First-principles data

the 180° domain wall on (110) in polar orthorhombic (Pca21) ZrO2, with the tetragonal pattern reversed and the polar layers in register
functional: r²SCAN+rVV10
mean bond distance around Zr atoms in the domain interior: 2.160 angstrom
average bond length of Zr at the domain wall: 2.161 angstrom
Zr mean bond length (moving domain wall, transition state): 2.188 angstrom